Computed values

At the r2SCAN+D4 level, CsLaP4O12 (space group P2_1, no. 4) shows a theoretical lowest direct bandgap of 6.12 eV.